Simulation summary

ωB97M-V//r²SCAN+rVV10 run on α-cristobalite SiO2(101) surface with a single-silanol density of 4.9 nm⁻², reaction O-SiMe3* + SiH2(NEt2)2 → O-SiH2(NEt2)* + SiMe3(NEt2) (inhibitor's displacement; following O-H* + SiMe3(NMe2) → O-SiMe3* + HNMe2; the grafted Si is bonded to one O of the surface), slab model with a 1.63 nm² lateral cell (remark: not checked against measurements) finished: E_ads of the unreacted molecule (negative = bound) = -1.06 eV, reaction energy from separated reactants to separated products = -0.01 eV, energy of reaction from isolated reactants to adsorbed products, before any product desorbs = -0.63 eV, E_des (product) = 0.62 eV
PBEsol run on LaNi2Si [R-3m] (remark: not checked against measurements) finished: a-axis ρ₀λ figure of merit in the constant-mean-free-path approximation = 8.60 ×10⁻¹⁶ Ω m², ρ₀λ product along c (constant mean free path approximation) = 22.1 ×10⁻¹⁶ Ω m², orientation-averaged ρ₀λ figure of merit in the constant-mean-free-path approximation = 10.8 ×10⁻¹⁶ Ω m²
PBE0-D3(BJ)/SMD//B3LYP-D4 run on OH⁻-induced Si–Si bond breaking in SiH(OSiH3)(SiH3)–SiH3 in water (cluster model for native silicon oxide), 3 added explicit waters, c(etchant) = 1 mol/L, along the associative path (remark: this method missed its lab check) finished: Gibbs free energy of the reactant complex relative to the separated reactants at 25 °C = 33.6 kJ/mol, relative Gibbs energy of intermediate 1 (adduct, 25 °C, separated reactants = 0) = 14.7 kJ/mol, G(TS2) − G(separated reactants) for the Si–Si bond-breaking step at 25 °C = 27.8 kJ/mol, G_rel of intermediate 2 after bond scission and attachment of a new group to the center (25 °C, reference: separated reactants) = 9.4 kJ/mol, ΔG(separated reactants → H-transfer TS3) at 25 °C = 8.1 kJ/mol, Gibbs free energy of the product complex relative to the separated reactants at 25 °C = -83.8 kJ/mol
r²SCAN+rVV10 run on isolated slab with 8 metal-atom layers built from bulk P21/c HfO2 in the (110) orientation, with 5 adsorbed H2O per face in a 38 Å² surface unit cell (remark: this method missed its lab check) finished: surface energy σ (mean of both faces, relative to the crystal and free H2O at 0 K) = -0.91 J/m2, integral adsorption energy per H2O, starting from the uncovered film (negative for exothermic uptake) = -1.329 eV